Task: estimate the GGA-PBEsol result for the (101) face of Sc5ZrIn4 (space group P4/mmm, #123) (9.7 Å thick film).
Answer: surface energy 1.46 J/m²

Task: estimate the PBEsol+SOC result for the (111) surface of AuCu3-type UPb3 (space group Pm-3m) (10.9 Å film) (remark: not the ground state; doubtful).
Answer: work function 3.84 eV

Q: What does GGA-PBEsol give for the (11-20) surface of Y4N3 (space group R-3m) (6.9 Å film)?
A: The work function is 2.90 eV.

Q: What does r2SCAN+D3(BJ) give for a 2D slab of Ga2TeSe (space group P3m1, #156) (N = 2 layers)?
A: The cleavage energy is 0.27 J/m².